Simulation summary

DFT (r2SCAN) run on β-silicon nitride (space group P6_3/m, #176), silicon-site vanadium, charge +1 finished: V off-centering distance d_off = 0.06 Å